{"formula": "CuCd₂MgO₄", "sg": "No. 65", "xc": "TPSS", "remark": "doubtful: it includes the strain energy of another functional's geometry", "E_form [eV per atom]": -1.2}
{"formula": "Zn₃Mg₂S₃Te₂", "sg": "No. 160", "xc": "HSE", "E_form [eV per atom]": -1.0}
{"formula": "InAu₈", "sg": "No. 12", "xc": "GGA-PBEsol", "E_form [eV per atom]": -0.1}
{"formula": "CrMo₄", "sg": "No. 87", "case": "(110) face, 4.9 Å film", "xc": "HSE", "mean density of states in a window of roughly ±0.2 eV centred on EF [states/eV per atom]": 0.693}
{"formula": "Y₄SnC₂Bi", "sg": "No. 187", "case": "(11-20) face, 5.4 Å film", "xc": "GGA-PBEsol", "work function [eV]": 2.8}
{"formula": "BaIrNiAs2", "sg": "I-4m2", "xc": "HSE", "computed Eg [eV]": 0.0}
{"formula": "ScY₅Sb₆", "sg": "No. 12", "case": "Sn_{Sb} (site 2 of 2), 1 in 18", "xc": "r²SCAN", "ΔE_sub [eV]": 1.5}
{"formula": "Ti₂CGe MAX phase", "case": "Va_{C}⁰, 32-atom cell", "xc": "LDA", "mean density of states in a window of roughly ±0.4 eV centred on EF [states/eV per atom]": 0.515}
{"formula": "In₃PdRh₂Mg₃", "sg": "No. 189", "case": "Va_{In}⁰, 27-atom cell, from the pure elements", "xc": "HSE", "remark": "doubtful: it includes the strain energy of another functional's geometry", "formation energy E_f [eV]": 1.9}
{"formula": "Sn₂RbKSO₂", "sg": "No. 12", "xc": "GGA-PBEsol", "remark": "doubtful: the cell and its end members may not have kept one structure", "formation energy referenced to the R-3m phases of KRbSn₂O₃ and KRbSn₂S₃ [meV per atom]": 8.607}
{"formula": "Al₂RuMo₅", "sg": "No. 115", "case": "Al_{Ru}⁰, 32-atom cell", "xc": "GGA-PBEsol", "mean density of states in a window of roughly ±0.4 eV centred on EF [states/eV per atom]": 0.547}
{"formula": "Re₂Mo₃S₁₀", "sg": "No. 8", "case": "2D sheet, 2 layers", "xc": "r²SCAN", "remark": "doubtful: the gap is so narrow that the bands may be crossed or inverted", "computed Eg [eV]": 0.1}